Simulation summary

half-Heusler TiPtGe (F-43m), (110) surface, 6.3 Å film | optB88-vdW | vacuum work function 4.55 eV
GeBiSbTe3Se, free-standing 2D crystal | DFT-PBE | IP 5.08 eV
monoclinic Cr3Te4(001) surface, 6.1 Å thick film | DFT-PBE | average DOS within approximately ±0.2 eV of the Fermi level 0.828 states/eV per atom | spin polarisation of the electronic states near the Fermi level 12.79 % | largest single-site spin moment (m_max) 2.822 μB
CsCl-type FeTi, neutral vacant Ti site (Va_Ti), 32-atom supercell, Ti-rich conditions | DFT-r2SCAN (remark: doubtful: it includes the strain energy of another functional's geometry) | formation energy 4.14 eV